Computed values

Formula & Symmetry & Theory & Remark & Magnetic moment [μB/atom] \\
\hline
HfBr₃ & P6₃/mcm & rev-vdW-DF2 & - & 0.00 \\
Li₂CuNbSe₄ & P4̄2m & r²SCAN & - & 0.00 \\
BaAg₃Sb₂ & C2/m & r²SCAN & - & 0.00 \\
HfAu2 & I4/mmm & r²SCAN & the magnetic order is undecided & 0.06 \\